DFT results

Formula & Symmetry & System & Functional & Remark & Result \\
\hline
tetragonal W$_{2}$Ge & #129 & - & r2SCAN & - & mass density 15.80 g/cm3; energy relative to the most stable decomposition products 77 meV per atom; cohesive energy 6.53 eV atom⁻¹; N(E$_{F}$) 0.22 per eV per atom \\
triclinic Fe$_{3}$Ti$_{2}$SiO$_{10}$ & #1 & - & r²SCAN+U & - & energy of the lowest non-altermagnetic order relative to the lowest altermagnetic order -6.9 meV per magnetic atom \\
orthorhombic Ti$_{6}$IrCu & #53 & - & r2SCAN & the magnetic order is undecided & largest atomic magnetic moment 0.37 μB; saturation magnetic polarisation J$_{s}$ 0.11 T; abs(P(E$_{F}$)) 1 %; ferromagnetic stabilization energy relative to the lowest competing magnetic order -1 meV per magnetic atom \\
NbV3Cr4Al4 & P-3m1 & (10-13) surface & r2SCAN & - & surface energy 2.28 J/m^2 \\